Calculated properties

Pmmn RuB2(001) on P-3m1 CaZn2As2(10-11), fit 3 / r2SCAN+rVV10 with HSE06 band edges (remark: this method failed a lab check: a barrier's change between two metals on one substrate) / electron barrier: 1.08 eV / hole barrier: 0.134 eV
orthorhombic TiP2S6(100) covered by fcc Au(111) / r2SCAN+rVV10 with HSE06 band edges (remark: this method failed a lab check: a barrier's change between two metals on one substrate) / electron barrier: 0.518 eV / hole barrier: 1.81 eV
cubic Si(100) covered by cubic VN(100) / r2SCAN+rVV10 with HSE06 band edges (remark: this method failed a lab check: a barrier's change between two metals on one substrate) / electron barrier: 0.725 eV / hole barrier: 0.390 eV
rhombohedral InGaZnO4(11-20) covered by rock-salt TbAs(100) / r2SCAN+rVV10 with HSE06 band edges (remark: this method failed a lab check: a barrier's change between two metals on one substrate; 4f levels left out) / electron barrier: -0.0100 eV / hole barrier: 3.00 eV
tetragonal Ba2SnO4(001) covered by hexagonal V2AlC(0001) / r2SCAN+rVV10 with HSE06 band edges (remark: this method failed a lab check: a barrier's change between two metals on one substrate) / electron barrier: 0.481 eV / hole barrier: 3.94 eV
Sc3Si5 on a ZnS(001) substrate / r2SCAN with HSE06 band edges (remark: this method failed a lab check: a barrier's change between two contacts on one III–V crystal; this method failed a lab check: a barrier's change between two nitrides or other such compounds on Si or Ge) / electron barrier: 1.29 eV / hole barrier: 2.07 eV
monolayer MoSe2 in contact with HfSiS / r2SCAN+rVV10 with HSE06 band edges (remark: this method failed a lab check: a barrier's change between two contacts, against spectra) / electron barrier: 0.954 eV / hole barrier: 0.851 eV
tetragonal AlInP2(100) [zincblende (110)] covered by orthorhombic BaPd(010) / r2SCAN+rVV10 with HSE06 band edges (remark: this method failed a lab check: a barrier's change between two metals on one substrate) / electron barrier: 1.00 eV / hole barrier: 1.19 eV
orthorhombic Rb2ZnCl4(010) covered by hexagonal ScB2(10-11) / r2SCAN+rVV10 with HSE06 band edges (remark: this method failed a lab check: a barrier's change between two metals on one substrate) / electron barrier: 1.09 eV / hole barrier: 4.88 eV
Eu on an InGaP2(001) substrate / r2SCAN with HSE06 band edges (remark: this method failed a lab check: a barrier's change between two contacts on one III–V crystal; this method failed a lab check: a barrier's change between two nitrides or other such compounds on Si or Ge) / electron barrier: 0.285 eV / hole barrier: 1.45 eV
TiO2(100) (P42/mnm) covered by cubic NiAl(110) / r2SCAN+rVV10 with HSE06 band edges (remark: this method failed a lab check: a barrier's change between two metals on one substrate) / electron barrier: 0.458 eV / hole barrier: 2.92 eV
a-TaO1.82N0.45 on 4H-SiC / r2SCAN with hybrid band edges (remark: a learned potential made the glass; this method failed a lab check: barrier for electrons) / electron barrier: -0.0500 eV
Au on an In2AsP(110) substrate / r2SCAN with HSE06 band edges (remark: this method failed a lab check: a barrier's change between two contacts on one III–V crystal; this method failed a lab check: a barrier's change between two nitrides or other such compounds on Si or Ge) / electron barrier: 0.106 eV / hole barrier: 0.645 eV
Sr on a Si(110) substrate / r2SCAN with HSE06 band edges (remark: this method failed a lab check: a barrier's change between two contacts on one III–V crystal; this method failed a lab check: a barrier's change between two nitrides or other such compounds on Si or Ge) / electron barrier: 0.377 eV / hole barrier: 0.742 eV
Pd(111) bonded to GeO2(0001) (quartz type) / r2SCAN+rVV10 with HSE06 band edges / electron barrier: 0.674 eV
tetragonal InGaAs2(100) [zincblende (110)] covered by fcc Cu(110) / r2SCAN+rVV10 with HSE06 band edges (remark: this method failed a lab check: a barrier's change between two metals on one substrate) / electron barrier: 0.113 eV / hole barrier: 0.446 eV